compound, symmetry, system, theory, remark, isotropic ⁸⁹Y hyperfine coupling a [MHz], axial ⁸⁹Y hyperfine coupling b (A∥ = a + 2b) [MHz]
cubic Y2O3, Ia-3, "Al on Y's site next to a vacancy of O, charge +1, spin 1/2, on the Y site with 6 O at a mean 2.28 Å, about C1 symmetry, nucleus: Y with 5 O at 2.20 to 2.39 Å, 4.04 Å from the atom with the most spin", r2SCAN on HSE06 geometries, "hardly checked against measurements for such a metal; the orbital term is left out, and may be large; the isotropic part lacks core polarization", -67.4, -6.10